Computed values

| Crystal | Space group | Case | Method | Result |
|---|---|---|---|---|
| Ti3Pt2NiGe3 | Imm2 | (100) surface, 8.2 Å film | HSE06 | calculated smallest direct gap 0.276 eV |
| SnGe3SeTe3 | Pm, no. 6 | substitutional silver impurity at the tin site (AgSn), 1 out of 4 | r2SCAN | substitution energy 0.4 eV |